DFT results

## Ga1 N1, Ca(Ga)-Be(Ga), N↑ − N↓ equivalent to 1 μB at q = -1 and 0 μB at q = -2
r²SCAN results
remark: the pair isn't bound at some charges
generalised configuration coordinate offset ΔQ between the -1 and -2 charge states: 1.59 amu^½ Å
max. atomic displacement, -1/-2: 0.13 angstrom

## Al1 N1, Al(N) defect, N↑ − N↓ equivalent to 3 μB at q = +1 and 2 μB at q = 0
r²SCAN results
generalised configuration coordinate offset ΔQ between the +1 and 0 charge states: 2.12 amu^½ Å
max. atomic displacement, +1/0: 0.27 angstrom

## 4H-SiC (P63mc), O on C's site next to a vacancy of C, on the hexagonal site of C and the quasi-cubic site of C, net spin 1 μB at charge +1 and 0 μB at charge 0
HSE06 results
generalised configuration coordinate offset ΔQ between the +1 and 0 charge states: 1.26 amu^½ Å
max. atomic displacement, +1/0: 0.18 angstrom

## low quartz (SiO2), Zr(Si)-As(Si), N↑ − N↓ equivalent to 0 μB at q = +1 and 1 μB at q = 0
DD-r2SCAN results
remark: one charge is never the lowest (negative U)
generalised configuration coordinate offset ΔQ between the +1 and 0 charge states: 7.78 amu^½ Å
max. atomic displacement, +1/0: 0.77 angstrom

## monoclinic ZrO2 (P21/c), Mn(Zr) defect, N↑ − N↓ equivalent to 3 μB at q = 0 and 4 μB at q = -1
DD-r2SCAN results
generalised configuration coordinate offset ΔQ between the 0 and -1 charge states: 2.34 amu^½ Å
max. atomic displacement, 0/-1: 0.25 angstrom